parallel bilayer of PtSe2 on SnS2 with its upper layer shifted 5/6 of the cell's long diagonal from AbC CaB stacking, sites lettered from the bottom, anions in capitals, strained to a common lattice, AbC AbC is at 1/3; r2SCAN+rVV10 (remark: not checked against measurements); E − E(AbC AbC) 50.66 meV per unit cell; interlayer distance between facing atomic planes 3.499 Å; potential step (top vacuum minus bottom vacuum) -37.2 mV
a parallel bilayer of PtSe2 on ZrS2 in AbC CaB stacking, sites lettered from the bottom, anions in capitals, strained to a common lattice; rev-vdW-DF2 (remark: not checked against measurements; sensitive to the choice of valence shells); E − E(AbC AbC) 90.50 meV per unit cell; interlayer distance between facing atomic planes 3.566 Å